At the LAK level, TiZrBiNaO₆ (space group Cm) (remark: doubtful: it includes the strain energy of another functional's geometry) shows an alloy formation enthalpy from the C2/m parent compounds NaBiTi₂O₆ and NaBiZr₂O₆ of 4.466 meV atom⁻¹.